r2SCAN+rVV10 predicts that C13H15ClN2O [P21] has a volume of 8.9 Å³ per atom.